Computed values

- HfGeO4 [P4/nbm, no. 125]: DFT (PBEsol) vt (polycrystal) 3.029 km s⁻¹, Debye temperature from elastic constants 469.9 K
- Pd4MgAl3 [Im-3m]: DFT (PBEsol) vt (polycrystal) 2.478 km s⁻¹, Debye temperature from elastic constants 341.8 K
- MgCd3Pt6Si2 [R3m, no. 160]: SevenNet-0 (machine-learned potential) vt (polycrystal) 1.349 km s⁻¹, Debye temperature from elastic constants 178.1 K
- In2TaNbO8 [P2]: MACE-MPA-0 (machine-learned potential) vt (polycrystal) 3.014 km s⁻¹, Debye temperature from elastic constants 432.4 K
- MgCdZr6 [Cmmm, no. 65]: SevenNet-0 (machine-learned potential) vt (polycrystal) 1.193 km s⁻¹, Debye temperature from elastic constants 143.4 K
- Ba2SrAg3O6 [C2/m, no. 12]: MACE-MPA-0 (machine-learned potential) vt (polycrystal) 2.482 km s⁻¹, Debye temperature from elastic constants 320.7 K
- TaNb4Fe [C2/m, no. 12]: PET-OMat-S (machine-learned potential) vt (polycrystal) 1.942 km s⁻¹, Debye temperature from elastic constants 254.3 K
- Hg2Zn3S4Se [Cm, no. 8]: DFT (PBEsol) vt (polycrystal) 2.021 km s⁻¹, Debye temperature from elastic constants 240.8 K
- CdZnSiGeAs4 [I-4]: DFT-LDA vt (polycrystal) 2.622 km s⁻¹, Debye temperature from elastic constants 306.3 K
- Fe4Pt5Ni [P4/mmm, no. 123]: r2SCAN meta-GGA vt (polycrystal) 2.429 km s⁻¹, Debye temperature from elastic constants 337.9 K
- Rh5Co [P-3m1]: DFT (PBEsol) vt (polycrystal) 3.660 km s⁻¹, Debye temperature from elastic constants 513.8 K
- Ba3In2Bi2Sb2 [Cm]: MACE-MPA-0 (machine-learned potential) vt (polycrystal) 1.315 km s⁻¹, Debye temperature from elastic constants 129.9 K
- Mo4Pd3Pt5 [C2, no. 5]: EAM (force field) vt (polycrystal) 1.488 km s⁻¹, Debye temperature from elastic constants 201.8 K
- Ta16AgAu [C2/m, no. 12]: EAM (force field) vt (polycrystal) 1.957 km s⁻¹, Debye temperature from elastic constants 248.9 K
- AgIr2Cu21 [P2/m, no. 10]: PET-MAD-S 1.6 (machine-learned potential) vt (polycrystal) 2.327 km s⁻¹, Debye temperature from elastic constants 339.0 K
- AgAuCu2F12 [C2, no. 5]: SevenNet-l3i5 (machine-learned potential) vt (polycrystal) 1.868 km s⁻¹, Debye temperature from elastic constants 265.3 K
- Fr3CuAg2Sb2 [C2/m, no. 12]: DFT (PBEsol) vt (polycrystal) 0.953 km s⁻¹, Debye temperature from elastic constants 96.41 K
- TaNbO5 [Cm, no. 8]: r2SCAN meta-GGA (remark: doubtful: it relaxed to a cell whose proportions differ from the given one's by over 8%) vt (polycrystal) 2.241 km s⁻¹, Debye temperature from elastic constants 289.2 K
- Cu2AlGaSeTe3 [Cm, no. 8]: MACE-MPA-0 (machine-learned potential) vt (polycrystal) 1.974 km s⁻¹, Debye temperature from elastic constants 219.5 K
- Ti6CuAlGa [P-6, no. 174]: PET-MAD-S 1.6 (machine-learned potential) vt (polycrystal) 3.395 km s⁻¹, Debye temperature from elastic constants 444.3 K
- Zr6CoRu3Sn6 [P-6, no. 174]: PET-OMat-S (machine-learned potential) vt (polycrystal) 2.552 km s⁻¹, Debye temperature from elastic constants 312.0 K
- CoCuAl12 [Cmmm, no. 65]: EAM (force field) vt (polycrystal) 3.088 km s⁻¹, Debye temperature from elastic constants 410.1 K
- FeRh4Si2 [R-3m, no. 166]: DFT (PBEsol) vt (polycrystal) 3.168 km s⁻¹, Debye temperature from elastic constants 444.3 K
- Cd4FeOTe3Se [P1, no. 1]: SevenNet-l3i5 (machine-learned potential) vt (polycrystal) 1.337 km s⁻¹, Debye temperature from elastic constants 146.8 K